According to MACE-MPA-0 (machine-learned potential), Y2TiMnGa2B (Cm) has a V/N of 18.7 Å³/atom.
According to PBEsol, Ag$_{2}$SnGeSi$_{2}$P$_{6}$ (P1, #1) has a V/N of 20.7 Å³/atom.